DFT results

According to HSE06+D3, tin diselenide (#122) has a computed min. direct gap of 1.96 eV, a computed E_g (with SOC) of 1.85 eV, a crystallographic density D_x of 5.31 g cm⁻³ and a formation energy ΔE_cp relative to the most competing phases of 81 meV/atom. Experimentally, SnSe2 (CdI2 type, P-3m1) has a smallest direct gap of 1.62 eV (single crystal, 300 K, forbidden direct transitions, optical absorption edge). Experimentally, SnSe2 (phase not stated) has a band gap of 1.0 eV (indirect, bulk). Experimentally, SnSe2 (trigonal, P-3m1) has a density of 6.01 g/cm³. According to HSE06, BaCa2MgSi2O8 (P-3) has a computed min. direct gap of 7.05 eV, a computed E_g (with SOC) of 6.93 eV, a crystallographic density D_x of 4.07 g cm⁻³ and a formation energy ΔE_cp relative to the most competing phases of 12 meV/atom.